r2SCAN run on Na2ZnF6 [Fm-3m] finished: heat of formation = -2.1 eV per atom
r2SCAN run on ordered KIn0.5Al0.5Te2 [I-4, no. 82] finished: theoretical density = 3.94 g/cm³, energy of cohesion = 2.98 eV per atom
r2SCAN+rVV10 run on Ag2Ga3Cl13 [Cm, no. 8] finished: magnetic moment = 0.0 Bohr magnetons per atom
r2SCAN+rVV10 run on Rb3MnBr5 [Cmcm] finished: heat of formation = -1.7 eV per atom
PBE run on Ta2Co [I4/mcm, no. 140] finished: heat of formation = -0.3 eV per atom
r2SCAN run on Li7Y3Ag2P6 [P31m, no. 157] finished: magnetic moment = 0.0 Bohr magnetons per atom
r2SCAN+rVV10 run on RbFeTe2 [C2/c, no. 15] finished: maximum on-site magnetic moment = 3.33 μ_B, saturation magnetization = 0.00 T
r2SCAN+rVV10 run on KZnN [P4/nmm, no. 129] finished: calculated energy band gap = 0.8 eV
PBE run on KI [I41/amd] finished: magnetic moment = 0.0 Bohr magnetons per atom
r2SCAN run on CoO2 (cobalt(IV) oxide) [Pnma, no. 62] finished: theoretical density = 5.49 g/cm³, energy relative to the most stable decomposition products = 17 meV atom⁻¹, energy of cohesion = 4.57 eV per atom, density of states at the Fermi level = 0.06 per eV per atom
r2SCAN run on Li2MnO2 [P4_2/nmc, no. 137] finished: energy relative to the most stable decomposition products = 24 meV atom⁻¹
HSE06 run on ferruccite (sodium borofluoride) [Cmcm, no. 63] finished: calculated energy band gap = 10.5 eV
r2SCAN run on CoPtO2 [R-3m] finished: theoretical density = 11.61 g/cm³, energy relative to the most stable decomposition products = -113 meV atom⁻¹, energy of cohesion = 5.10 eV per atom, density of states at the Fermi level = 0.10 per eV per atom
r2SCAN run on WCo5P3 [Amm2, no. 38] finished: maximum on-site magnetic moment = 1.16 μ_B, saturation magnetization = 0.42 T, spin polarization ratio at the Fermi energy (absolute value) = 60 %, FM stabilisation energy against the most favourable competing order = 4 meV per magnetic atom
r2SCAN run on Nb2Mo [I4/mmm, no. 139], nonmagnetic calculation finished: V/N = 17 Å³/atom
an optimally tuned hybrid (PBE-based, with a spin-orbit correction) run on Be2GeO4 [R-3, no. 148] finished: calculated difference between the minimum direct gap and the fundamental gap with the optimally tuned hybrid functional = 0.00 eV
PBEsol run on Li2PtH6 [Fm-3m] finished: heat of formation = -0.4 eV per atom
r2SCAN run on UTa4N5 [P6_3/mmc, no. 194] finished: G-modulus = 208 GPa, elastic modulus (E) = 497 GPa
r2SCAN linear response, Monte Carlo run on KYCo2O5 [P4/mmm] finished: antiferromagnetic ordering temperature T_N from linear-response exchange parameters = 900 K
HSE06 run on NbTe2I2 [C2/m, no. 12] finished: calculated energy band gap = 1.0 eV
PBE run on LuPd3S4 [Pm-3n] finished: magnetic moment = 0.0 Bohr magnetons per atom
HSEsol run on WICl3 [Immm] finished: heat of formation = -0.7 eV per atom
r2SCAN run on VHO [P4/mmm, no. 123] finished: calculated energy band gap = 0.0 eV
PBE+U run on NiCoO2 [Fd-3m, no. 227] finished: calculated E_g (direct) = 2.49 eV